Simulation summary

Calculations on the reaction O(surface) + 2 HF(g) → 2 F(surface) + H2O(g) on initially clean m-WO3(001) after O → 2 F exchange at 3.7 O sites per nm² (1.08 nm² cell) with HSE06//r²SCAN+rVV10 (remark: not checked against measurements; a rebuilt layer, which a real surface needn't reach) yield a mean differential reaction energy over the range from zero to this coverage of -0.55 eV and an interval-averaged reaction energy (coverage from 2.8/nm² to the current coverage) of -0.64 eV.
With RPBE//r²SCAN+rVV10, we obtain for the reaction OH(surface) + HCl(g) → Cl(surface) + H2O(g) on GaN(10-10) terminated by one OH per top Ga and one H per top N, after OH→Cl substitution of 4.1 per nm² (0.99 nm² cell) (remark: not checked against measurements) a mean differential reaction energy over the range from zero to this coverage of -0.39 eV and an interval-averaged reaction energy (coverage from 2.0/nm² to the current coverage) of -0.35 eV.
With r²SCAN+rVV10, we obtain for the reaction HF(g) → HF(surface, split or whole) on fluorinated (111) surface of bixbyite Y2O3 with 3.1 bridging F atoms per nm², following adsorption of 2.1 HF per nm² (1.94 nm² cell) (remark: not checked against measurements) a mean differential reaction energy over the range from zero to this coverage of -2.48 eV and an interval-averaged reaction energy (coverage from 1.0/nm² to the current coverage) of -2.47 eV.
Calculations on the reaction O(surface) + 2 HF(g) → 2 F(surface) + H2O(g) on reconstructed clean β-Ga2O3(010) surface after replacement of 7.3 O atoms per nm² with 2 F each (1.37 nm² cell) with rev-vdW-DF2//r²SCAN+rVV10 (remark: not checked against measurements; a rebuilt layer, which a real surface needn't reach) yield an interval-averaged reaction energy (coverage from 5.1/nm² to the current coverage) of -1.29 eV.
Calculations on the reaction H2S(g) → S(surface) + H2(g) on initially bare TiN(100), after adsorbing 11.2 S per nm² (0.71 nm² cell) with rev-vdW-DF2//r²SCAN+rVV10 (remark: not checked against measurements; a rebuilt layer, which a real surface needn't reach) yield a mean differential reaction energy over the range from zero to this coverage of -0.30 eV.
With rev-vdW-DF2//r²SCAN+rVV10, we obtain for the reaction HCl(g) → Cl(surface) + 1/2 H2(g) on Cl-covered buckled-dimer Si0.5Ge0.5(100)-p(2×2) (9.8 Cl per nm², starting from the bare surface) (1.23 nm² cell) (remark: r2SCAN+rVV10 missed its lab check on metals; a rebuilt layer, which a real surface needn't reach; one random arrangement of the alloy) a mean differential reaction energy over the range from zero to this coverage of -1.19 eV.
Calculations on the reaction HCl(g) → HCl(surface, split or whole) on Ge(110), with one H on each top Ge atom, after adsorbing 2.2 HCl per nm² (1.36 nm² cell) with rev-vdW-DF2//r²SCAN+rVV10 (remark: r2SCAN+rVV10 missed its lab check on metals; a rebuilt layer, which a real surface needn't reach) yield a mean differential reaction energy over the range from zero to this coverage of -0.32 eV and an interval-averaged reaction energy (coverage from 1.5/nm² to the current coverage) of -0.41 eV.
With HSE06//r²SCAN+rVV10, we obtain for the reaction Cl(g) → Cl(surface) on rearranged form of bare β-Si3N4(0001), after adsorbing 4.0 Cl per nm² (1.50 nm² cell) (remark: not checked against measurements; a rebuilt layer, which a real surface needn't reach; its edge-sharing tetrahedra may be unusually reactive) a mean differential reaction energy over the range from zero to this coverage of -3.55 eV.
Calculations on the reaction H2O(g) → O(surface) + H2(g) on palladium (111) surface, bare before adsorption, with 7.6 × 10¹⁴ O atoms/cm² adsorbed (0.79 nm² cell) with rev-vdW-DF2//r²SCAN+rVV10 (remark: r2SCAN+rVV10 missed its lab check; a rebuilt layer, which a real surface needn't reach; its electronic state is in doubt; r2SCAN+rVV10's magnetism here may be an artefact) yield a mean differential reaction energy over the range from zero to this coverage of 1.36 eV.
With HSE06//r²SCAN+rVV10, we obtain for the reaction O(surface) + F2(g) → 2 F(surface) + 1/2 O2(g) on rutile GeO2 with 1.9 substitutions per nm² (2 F for one O) on its originally clean (110) facet (1.07 nm² cell) (remark: not checked against measurements; sensitive to the slab's thickness) a mean differential reaction energy over the range from zero to this coverage of -4.59 eV.
Calculations on the reaction HCl(g) → HCl(surface, split or whole) on HCl-treated amorphous HfO2 (bare before treatment, 15.1 HCl/nm² adsorbed) (1.20 nm² cell) with RPBE//r²SCAN+rVV10 (remark: not checked against measurements; a rebuilt layer, which a real surface needn't reach; one patch of a glass that a learned potential made) yield an interval-averaged reaction energy (coverage from 10.0/nm² to the current coverage) of -0.22 eV.
With r²SCAN+rVV10, we obtain for the reaction N(surface) + 3 HF(g) → 3 F(surface) + NH3(g) on initially clean (100) surface of ZrN after 4.8 N per nm² have each been replaced by 3 F (0.84 nm² cell) (remark: not checked against measurements; a rebuilt layer, which a real surface needn't reach; its electronic state is in doubt) a mean differential reaction energy over the range from zero to this coverage of -4.30 eV and an interval-averaged reaction energy (coverage from 2.4/nm² to the current coverage) of -3.89 eV.